{"compound": "CsScS2", "space_group": "P63/mmc, No. 194", "method": "DFT-HSE06", "calculated smallest direct gap [eV]": 3.601}